Simulation summary

When the reaction MoO2Cl2 → MoO2Cl* + Cl* at a full inhibitor layer of hexamethyldisilazane (bound by SiMe3(NHSiMe3) → SiC3H10N* + SiC3H9*; 1.3 per nm²), less one molecule per cell, on clean (110) surface of molybdenum (A = 1.54 nm², P = 10 Pa) is calculated with transition-state theory on rev-vdW-DF2//r²SCAN+rVV10 (remark: not checked against measurements; an upper limit; with estimated vibrations), the log10 of the reactive uptake coefficient at 400 °C is 0.0.
When ruthenium interstitial in amorphous ZrO2 (charge state 0, averaged over the lowest-energy site in each cell) is calculated with r²SCAN+rVV10 on r²SCAN geometries (remark: not checked against measurements; a learned potential made the glass), the formation energy with μ_Ru = E(bulk Ru) is 2.82 eV and the formation energy with μ_Ru set to the energy of an isolated Ru atom is -3.85 eV.
We ran RPBE//r²SCAN+rVV10 on the reaction AlBr2* + F* + SiBr4(g) → AlBr3* + SiFBr3(g) at a top Al atom (originally bonded to 4 F and 2 O) on AlOF in the amorphous phase (for a reconstructed variant of the surface, lateral cell area 1.39 nm²) (remark: not checked against measurements; a state may be metastable; one site of one small amorphous model) and found that its reaction energy for uptake of the ligand is 0.83 eV.
When the reaction O-H* + HfI4 → O-HfI3* + HI at a full inhibitor layer of acetic acid (bound by AcOH + OH* → C2H3O2* + H2O; 3.4 per nm²), less one molecule per cell, on amorphous SiO2 with 4.1 OH per nm² (1.45 nm² cell, gas at 10 Pa) is calculated with transition-state theory on r²SCAN+rVV10 (remark: not checked against measurements; an unconfirmed saddle; one patch of a glass that a learned potential made; the separated products may be too high; the slab has a lower form; with estimated vibrations), the log10(net TOF / s⁻¹) at 150 °C, without competing reactions is 4.0, the log10(net TOF / s⁻¹) at 250 °C, without competing reactions is 3.9 and the log10(net TOF / s⁻¹) at 350 °C, without competing reactions is 3.9.
When NH3 adsorbed on bare RuAl(110) (coverage 1.00 per nm², intact) is calculated with r²SCAN+rVV10, the Bader net charge on the adsorbed molecule or its fragments is 0.12 e and the Δφ upon adsorption is -0.90 eV.
We ran RPBE ΔSCF on r²SCAN+rVV10 geometries on a surface Ru atom (bonded to O and 9 Ru, and to Cl of the adsorbate; 1.1 Å below the adsorbate-free surface's top heavy atom; one of 2 alike) beside reacted WOCl4 (split into Cl3OW (on O and Ru) and Cl (on Ru)) on (2×2)-O/Ru(0001) (0.25 ML, hcp hollow) (at a coverage of 0.99/nm²) (remark: its lab check passed, but had no case like this; other products may be lower) and found that its Ru 3d5/2 core-level binding energy relative to E_F (calibrated against one experimental peak) is 280.09 eV and its ΔE_B(Ru 3d5/2) relative to the substrate line is 0.09 eV.
When the reaction Mo(cht)(CO)2* + H2 → Mo(cht)(CO)(H2)* + CO on a-Si3N4 substrate with 4.3 NH2 and 4.3 NH per nm² after the Mo(cht)(CO)3 precursor has reacted to give surface-bound Mo(cht)(CO)2 and free CO (1.16 nm² of surface per supercell) is calculated with HSE06-D3(BJ)//r²SCAN+rVV10 (remark: not checked against measurements; its edge-sharing tetrahedra may be unusually reactive; one patch of a glass that a learned potential made; the slab has a lower form), the activation barrier from the adsorbed state is 2.02 eV, the E_TS relative to the separated reactants is 1.93 eV, the E(adsorbed products) − E(separated reactants) is 1.14 eV, the ΔE_rxn (separated reactants → separated products) is 1.33 eV and the energy cost of desorbing the volatile by-product is 0.19 eV.
We ran PBEsol ΔSCF on r²SCAN geometries on a W atom (bonded to 13 W at 2.68 to 3.38 Å; 1.6 Å into the electrode from the electrode's outer plane that the polarization points away from) in a stack of W(001)/orthorhombic Hf0.5Zr0.5O2/W(001) stack with 6.0 extra O atoms per nm² (remark: atoms' shifts narrowly missed their lab check; one small model of the interface; the stack has a lower, rebuilt form) and found that its W 4f7/2 core-level binding energy referenced to E_F and calibrated against one experimental peak is 30.92 eV, its E_B(W 4f) − mean E_B(W 4f, electrode interior) is -0.13 eV, its initial-state shift ΔE_B of the W 4f level relative to its mean in the interior of the electrode is -0.16 eV and its final-state effect on the tungsten 4f binding energy relative to the average inside the electrode is 0.03 eV.